DFT results

Formula & Space group & System & Theory & Result & observed \\
\hline
tetragonal copper monosulfide (CuS) & P42/mmc & -1% uniaxial strain along [110] & PBE & lattice constant a 3.499 Å; lattice constant c 6.001 Å; density 4.323 g/cm³; mean distance to the nearest neighbour 2.305 Å; shortest distance from Cu to its first shell of neighbours 2.305 Å; longest distance from Cu to its first shell of neighbours 2.305 Å & unstrained CuS (P63/mmc): density 4.68 g/cm³ \\
tetragonal Pb2HfTiO6 & P4mm & +0.5% uniaxial strain along [001] & PBEsol & calculated smallest direct gap 2.748 eV & - \\